DFT results

DD-r2SCAN gives Cu on Ga's site next to Sn on Ga's site in zinc-blende GaAs (F-43m) (in its lowest form at each charge) a lowest principal value of the force dipole tensor at defect charge q = 0 (positive when it dilates the crystal) of -1.2 eV, an intermediate eigenvalue of the elastic dipole tensor in charge state 0 (positive for lattice expansion) of 4.6 eV and a highest principal component of the elastic dipole tensor, P$_{max}$ (charge state 0, positive for expansion of the host) of 5.0 eV.

LAK on r2SCAN geometries predicts that a Zn atom (bonded to 4 O; 2.31 Å from the defect) at interstitial H (charge +1; as a hydroxyl; nearest metals Zn at 2.3 Å, Zn at 2.4 Å, Zn at 2.8 Å, Zn at 2.9 Å and In at 2.9 Å) in a-InGaZnO (In:Ga:Zn = 1:3:6) (remark: such values missed their lab check; a learned potential made the glass; the sign means little, as η is near 1) has a ⁶⁷Zn quadrupolar coupling constant C_Q of -15.3 MHz.

DFT-PBEsol predicts that the band of the Si-H stretch of SiH bonded to Ge and two Si (one mode per cell) beside the reacting site before the step SiH2Cl2(g) → SiH2Cl* + Cl* (at two bonded surface atoms (bare Si and bare Ge)) on otherwise H-saturated Si(110) surface (1.3 nm² cell) (remark: not checked against measurements; rough, from few k-points) has an IR intensity per cell summed over both in-plane directions of 78 km/mol.

rev-vdW-DF2 with HSE06 band edges gives interstitial Mn in Aurivillius-phase SrBi2Ta2O9 (Cmc21) (with the pure elements as reservoirs) (remark: a lower state may be missing; not checked against measurements) a formation energy with the Fermi level at midgap of -1.70 eV and a ground-state defect charge for E$_{F}$ − E$_{V}$ = E$_{g}$/2 of 3 e.

HSE06-D3(BJ)//r2SCAN+rVV10 gives a neutral Te atom on Si's site in H-passivated Si(001)-(2×1) with −3.0% biaxial in-plane strain (2.22 nm² cell) (remark: r2SCAN+rVV10 missed its lab check; its electronic state is in doubt) an E$_{seg}$, 9th → 1st (outermost) layer (negative if favorable) of -0.94 eV, an energy of the atom in the second layer relative to the ninth layer of -0.26 eV, an E(layer 3, between dimer rows) − E(layer 9) of 0.16 eV, a segregation energy to the 4th atomic layer from the 9th, between the dimer rows (negative = energetically favored) of 0.00 eV, an E$_{seg}$, 9th → 4th layer, under a dimer row (negative if favorable) of 0.21 eV and an E$_{seg}$, 9th → 6th layer (negative if favorable) of 0.02 eV.

r2SCAN with semicore states gives a Zn atom (bonded to 5 O at 2.00 to 2.11 Å) in amorphous gallium zinc oxide with an atomic Ga:Zn ratio of 1:5 (defect-free, quenched sample 3) (remark: such values missed their lab check; a learned potential made the glass) a ⁶⁷Zn quadrupolar coupling constant C_Q of 10.9 MHz.

DD-PBE0 on HSE06 geometries gives a Cl-for-O substitution next to a Sc-for-Zr substitution (ClO–ScZr) in monoclinic O$_{2}$Zr (charge -1, spin 1/2, on the O site with 3 Zr at a mean 2.09 Å, about C1 symmetry, nucleus: Zr with 7 O at 2.03 to 2.30 Å, 4.0 Å from the atom with the most spin) (remark: hardly checked against measurements for such a metal; the orbital term is left out, and may be large; the isotropic part lacks core polarization) a ⁹¹Zr anisotropic hyperfine coupling constant b (A∥ = a + 2b) of 0.82 MHz.

HISS gives a Si dangling bond back-bonded to two C and one O near the SiO$_{2}$/3C-SiC(001) interface (0.8 Å into the 3C-SiC from interface 1, total charge +1, reaction: Si-H + H on an anion → bare Si + H2) (remark: one path at one site in one model; a higher saddle may be missing; the same calculation in HSE06 missed its lab check) a barrier for the forward reaction of 1.38 eV and a reverse activation energy of 1.00 eV.

rev-vdW-DF2 predicts that Rh_Mo defect 4.6 Å beneath the Si-terminated hexagonal MoSi$_{2}$(10$\bar{1}$1) surface (remark: this method missed its lab check on pure metals) has an energy to replace one molybdenum atom with rhodium using the elemental solids as reservoirs of 0.36 eV.

r2SCAN ΔSCF gives an O atom (bonded to 3 Hf at 2.03 to 2.27 Å and 1 La at 2.28 Å; bonded to the added La; 3.4 Å into the amorphous HfO2 from the electrode's outer plane) at La on Hf's site (2.7 Å into the amorphous HfO2 from the electrode's outer plane) in a stack of amorphous HfO$_{2}$ layer between (001)-oriented Ti$_{3}$AlC electrodes (remark: atoms' shifts narrowly missed their lab check; one small model of the interface; the stack's own moments are left out; the shift's zero is unsure by a few tenths of an eV) an O 1s XPS peak shift toward higher binding energy relative to the mean line of defect-free a-HfO$_{2}$ at 3–5.5 Å from the metal of -0.28 eV.

harmonic transition-state theory on r2SCAN+rVV10//rev-vdW-DF2 gives the reaction AlH2(iPr-amd)* → AlH(iPr-amd)* + H* on Al-terminated NiAl(100) (iPr-amd: N,N'-diisopropylacetamidinate) (remark: the same calculation in rev-vdW-DF2 missed its lab check on barriers; the barrier may be far too high, as the path may not begin at the reactant's lowest pose) a log₁₀ of the forward rate constant k$_{f}$ (s⁻¹) at 200 °C of 6.9, a log₁₀ of the forward rate constant k$_{f}$ (s⁻¹) at 300 °C of 8.1, a log₁₀ of the forward rate constant k$_{f}$ (s⁻¹) at 400 °C of 8.8, a log10 of the reverse reaction rate per site in s⁻¹ at unit coverages and 300 °C of 6.7 and a log10 of the reactive sticking coefficient at 300 °C of 0.0.

LAK on r2SCAN geometries predicts that an H atom (of a hydroxyl; nearest O at 0.974 and 2.18 Å; its O has Ga at 1.97 Å (which has 5 O), Ga at 1.97 Å (5 O)) at interstitial H (charge +1; as a hydroxyl; nearest metals Ga at 2.4 Å, Ga at 2.5 Å, Ga at 2.9 Å, Ga at 2.9 Å and In at 3.4 Å) in a-InGaZnO (In:Ga:Zn = 2:3:1) (remark: such values missed their lab check, which had only other elements; a learned potential made the glass) has a ²H C_Q of 0.272 MHz and an asymmetry parameter η of the electric field gradient tensor of 0.04.